{"formula": "Zn-for-Al substitution at the (21-30) 180° domain wall of wurtzite-structure AlN", "case": "an IDB* with a kink every 2½ cells, whose step moves those kinks, charge -1, one defect per 82 Å² of wall", "xc": "r2SCAN+rVV10", "distance from Zn to its nearest bonded neighbour at the lowest-energy domain-wall site [Å]": 1.98, "AIM charge of Zn (Bader partitioning) at its optimal site at the domain wall [e]": 1.09, "minimum Zn bond length in the lower-energy domain [Å]": 2.01, "Bader charge of Zn in its preferred domain [e]": 1.09}